antiparallel bilayer of CdI2-type CaCl2 on InSe sliding from AbbA BaC to AbbA CbA stacking, stacking notation starts at the bottom, capitals mark anions, common in-plane lattice imposed on the layers
functional: optB86b-vdW
remark: not checked against measurements; sensitive to the choice of valence shells
interlayer binding energy (in AbbA BaC stacking): 15.30 meV/Å²
sliding barrier (out of AbbA BaC stacking): 18.47 meV per unit cell
sliding barrier per area (out of AbbA BaC stacking): 1.309 meV/Å²
sliding barrier (out of AbbA CbA stacking): 14.70 meV per unit cell
peak interlayer shear stress (out of AbbA BaC stacking): 273 MPa

amorphous HfO$_2$ on an amorphous InGa$_3$Zn$_2$O$_8$ substrate, O atom (bonded to 2 Ga at 1.86 to 1.95 Å and 1 Zn at 2.02 Å; 6.8 Å into the amorphous InGa3Zn2O8 from the interface) in a stack
functional: HSE06 ΔSCF
remark: atoms' shifts narrowly missed their lab check; one small model of the interface
O 1s chemical shift from the average binding energy in the bulk-like region of the amorphous InGa$_3$Zn$_2$O$_8$: -0.21 eV

the reaction CH2CCHC(CH2)O* → CH2C(O)CHCCH* + H* on Sc/Si-terminated ScSi(010) (axes c < a < b)
functional: harmonic transition-state theory on rev-vdW-DF2
remark: this method missed its lab check on barriers
base-10 logarithm of the forward reaction rate constant in s⁻¹ at 200 °C: 2.5
base-10 logarithm of the forward reaction rate constant in s⁻¹ at 300 °C: 4.2
base-10 logarithm of the forward reaction rate constant in s⁻¹ at 400 °C: 5.5
log10 of the backward rate constant in site⁻¹ s⁻¹ at 300 °C and unit coverages: 3.7

an 8-layer stack of WSe2 in AbA BcB CaC AbA BcB CaC AbA BcB stacking, sites lettered from the bottom, anions in capitals
functional: optB86b-vdW
remark: not checked against measurements
⟨φ⟩_8 − ⟨φ⟩_7 (layer averages of the electrostatic potential at the atoms, numbered from the lowest layer): -58.5 mV

β-Si3N4 [P63/m], interstitial Ti, charge +1, spin 3/2, about S6 symmetry, nucleus: Si with 4 N at 1.73 to 1.74 Å, 4.53 Å from the atom with the most spin, mean of 6 alike
functional: PBEsol on HSE06 geometries
remark: the isotropic part lacks core polarization
²⁹Si a$_{iso}$: -1.00 MHz
b(²⁹Si) (A∥ = a + 2b): 0.15 MHz

an isolated pair of neutral Pd and Hf atoms, lowest electronic state found, head-on collision, by centre-of-mass energy
functional: scalar-relativistic MP2
remark: not checked against measurements; lacks spin-orbit coupling, which matters here
classical turning point at 30 eV: 1.390 angstrom

an O vacancy in amorphous InGaZnO4 (cooled at 270 K/ps), mean over O sites bonded to 4 In
functional: r2SCAN
remark: a learned potential made the glass; not checked against measurements
E − ⟨E⟩ over O sites at q = +2: -0.54 eV

acetylacetone (enol) adsorbed on bare wurtzite ZnO(10-10), coverage 0.75 per nm², reacted: split into C5H7O2 (on Zn) and H (on O), 1 O-H bond opened
functional: HSE06-D3//r2SCAN+rVV10
remark: other products may be lower
reactive adsorption energy relative to the gas-phase molecule (negative = exothermic): -2.33 eV

reaction SiHCl2* → SiHCl* + Cl* on Si-terminated ZrSi2(021) (axes c < a < b)
functional: harmonic transition-state theory on rev-vdW-DF2
remark: this method missed its lab check on barriers
base-10 logarithm of the forward reaction rate constant in s⁻¹ at 200 °C: 8.7
base-10 logarithm of the forward reaction rate constant in s⁻¹ at 300 °C: 9.3
base-10 logarithm of the forward reaction rate constant in s⁻¹ at 400 °C: 9.7
log10 of the backward rate constant in site⁻¹ s⁻¹ at 300 °C and unit coverages: 3.9

NiSi$_2$ [#225], self-supporting film (orientation (110), thickness 3.05 nm), decomposed using atomic-sphere projections, conduction along [1$\bar{1}$0] at 300 K, film of 16 atomic planes
functional: r2SCAN
G$_{layer}$/G$_{total}$ (ballistic, layer 1 from the top, Ni/Si): 7.2 %
G$_{layer}$/G$_{total}$ (ballistic, layer 2 from the top, Ni/Si): 5.1 %
G$_{layer}$/G$_{total}$ (ballistic, layer 3 from the top, Ni/Si): 4.8 %
G$_{layer}$/G$_{total}$ (ballistic, layer 4 from the top, Ni/Si): 5.6 %
G$_{layer}$/G$_{total}$ (ballistic, layer 5 from the top, Ni/Si): 6.8 %
G$_{layer}$/G$_{total}$ (ballistic, layer 6 from the top, Ni/Si): 6.9 %

dimerized Si(100)-(2×1) surface saturated with one H atom per dimer atom, reaction Si-H* + Ru(tmm)(CO)3 → Si-Ru(CO)3(tmm·H)* (Ru(tmm)(CO)3 = tricarbonyl(trimethylenemethane)ruthenium) at a full inhibitor layer of butylphosphonic acid (bound by BuPO3H2 + H* → PC4H10O3* + H2; 5.1 per nm²), 1.18 nm² surface unit cell
functional: HSE06-D3(BJ)//r2SCAN+rVV10
remark: not checked against measurements; a surface atom is drawn up, over an unknown barrier; from a constrained structure, not a true saddle; its electronic state is in doubt; other bonds change too
apparent activation energy relative to the separated reactants: 6.07 eV
E$_a$ from the adsorbed state: 6.49 eV
shift of the transition-state energy by the inhibitor, inhibited less uninhibited surface, each at its best site: 4.96 eV

wurtzite InN [#186], Zn$_{\mathrm{In}}$ center, [defect] = 1×10²⁰ cm⁻³, q = -1, ignoring scattering from mobile carriers
functional: r2SCAN + T-matrix and Boltzmann transport
remark: this method missed its lab check on dopants that give free carriers
mode-averaged phonon scattering rate at 0.5 THz due solely to defect-induced mass disorder: 0.0037 ns⁻¹
mode-averaged phonon scattering rate at 1 THz due solely to defect-induced mass disorder: 0.058 ns⁻¹
mode-averaged phonon scattering rate at 1.5 THz due solely to defect-induced mass disorder: 0.29 ns⁻¹
mode-averaged phonon scattering rate at 2 THz due solely to defect-induced mass disorder: 0.98 ns⁻¹
mode-averaged phonon scattering rate at 3 THz due solely to defect-induced mass disorder: 10 ns⁻¹
mode-averaged phonon scattering rate at 4 THz due solely to defect-induced mass disorder: 25 ns⁻¹

reaction W((CH3)3CN)2(N(CH3)2)2* → W(CH3C(CH2)(CH3)N)((CH3)3CN)(N(CH3)2)2* + H* on Si-terminated tetragonal WSi2(112)
functional: rev-vdW-DF2
remark: this method puts whole depositions too far uphill
reaction energy relative to isolated adsorbed species, without coadsorbate interactions: -0.90 eV

the reaction TaCl2* → TaCl* + Cl* on Si-terminated TaSi2(10-12)
functional: r2SCAN+rVV10//rev-vdW-DF2
remark: the same calculation in rev-vdW-DF2 missed its lab check
energy barrier for the surface reaction from the adsorbed initial state: 0.20 eV

decomposition SiCl$_4$* → SiCl$_3$* + Cl* over MnP-structured RhSi (011), Si termination, axes b < a < c
functional: harmonic transition-state theory on rev-vdW-DF2
remark: this method missed its lab check on barriers
base-10 logarithm of the forward reaction rate constant in s⁻¹ at 200 °C: 3.3
base-10 logarithm of the forward reaction rate constant in s⁻¹ at 300 °C: 4.9
base-10 logarithm of the forward reaction rate constant in s⁻¹ at 400 °C: 6.0
log10 of the backward rate constant in site⁻¹ s⁻¹ at 300 °C and unit coverages: -7.1
log10 of the fraction of gas-phase collisions with the surface that lead to reaction at 300 °C: -7.4

CaPdPb [#62], DFT-r2SCAN optimised structure, b$_0$ < a$_0$ < c$_0$
functional: r2SCAN
a-axis ρ₀λ figure of merit in the constant-mean-free-path approximation: 25.4 ×10⁻¹⁶ Ω m²
ρ₀λ product along b (constant mean free path approximation): 19.2 ×10⁻¹⁶ Ω m²
resistivity–mean free path product for transport along c, constant-λ approximation: 17.4 ×10⁻¹⁶ Ω m²
ρ×λ figure of merit (constant mean free path, from the isotropic average of the conductivity tensor): 20.2 ×10⁻¹⁶ Ω m²

gaseous GeF4(NCMe), name: (acetonitrile)tetrafluorogermanium
functional: PBE0-D3(BJ)//ωB97X-D3(BJ)
remark: not checked against measurements
vertical IP: 12.76 eV
IE_ad (cation made up of loosely associated fragments): 11.69 eV
AEA (anion consists of loosely bound fragments): 1.75 eV
vertical electron detachment energy of the weakly bound anionic fragment complex: 4.29 eV

clean Ru(0001) surface, RuO4 adsorbed on a full inhibitor layer of aniline (bound by aniline → C6H6N* + ½ H2; 1.9 per nm²), less one molecule per cell,, 1.57 nm² surface unit cell
functional: rev-vdW-DF2//r2SCAN+rVV10
remark: not checked against measurements
molecular adsorption energy (negative if bound): -4.11 eV

the reaction Mo(N(CH3)2)* → Mo* + N(CH3)2* on Mo(110) precovered with 10.7 O per nm², 1.12 nm² cell
functional: rev-vdW-DF2
remark: this method puts whole depositions too far uphill; the layer rearranges into a higher form than its reference, and a lower one may exist; the layer has a lower arrangement that the search missed
reaction energy relative to isolated adsorbed species, without coadsorbate interactions: 0.31 eV

CoSi$_2$ [#225], 0.2 at.% Co-rich
functional: r2SCAN + dilute-defect thermodynamics
remark: this method missed its lab check on diffusion in compounds
Q$_{eff}$ (E$_f$ + E$_m$) for diffusion via Co vacancies at 300 °C: 4.05 eV
Q$_{eff}$ (E$_f$ + E$_m$) for diffusion via Si vacancies at 300 °C: 4.02 eV
effective activation energy for diffusion via the Si antisite-vacancy pair at 300 °C (formation + migration): 5.30 eV
total effective activation energy for diffusion by vacancy pairs (divacancies) at 300 °C, formation plus migration: 4.32 eV
Q$_{eff}$ (300 °C, Co interstitial, formation + migration): 2.65 eV
Q$_{eff}$ (300 °C, Si interstitial, formation + migration): 4.65 eV

entrance complex for the MoI$_3$ + SiH$_3$I abstraction channel of the gas-phase MoI$_4$ + SiH$_3$ reaction, on the quartet potential energy surface
functional: PW6B95-D3(BJ)//ωB97X-D3(BJ)
remark: not checked against measurements
enthalpy change from the free reactants at 298 K: -89.8 kJ mol⁻¹

HfZrO$_4$ [#7], (Ga$_{\mathrm{Hf}}$ + N$_{\mathrm{O}}$) complex, polar orthorhombic phase, Hf and Zr in alternate (001) planes, charge +2, at a 4-fold site of O, C1 symmetry, local vibrational mode: the only one
functional: HSE06 at r2SCAN's lattice
remark: its lab check passed, but had no case like this
harmonic vibrational frequency: 1011 cm^-1

amorphous In-Ga-Zn oxide (In:Ga:Zn = 4:1:1), O atom (bonded to 2 In, 1 Ga and 1 Zn; 2.94 Å from the defect) at an O vacancy (charge 0; the missing O was bonded to 2 In, 1 Ga and 1 Zn; nearest metals Ga at 1.3 Å, In at 2.0 Å, In at 2.4 Å, Zn at 2.5 Å and In at 3.5 Å)
functional: LAK on r2SCAN geometries
remark: such values missed their lab check; a learned potential made the glass
C_Q (e²qQ/h) of ¹⁷O: 1.48 MHz

gaseous Rh(CO)(PH3)⁺, singlet, cation of: carbonyl(phosphine)rhodium
functional: ωB97M-V//ωB97X-D3(BJ)
remark: a ground state's spin is unsure
singlet–triplet splitting ΔE$_{ST}$ (triplet minus singlet, no ZPE): 0.09 eV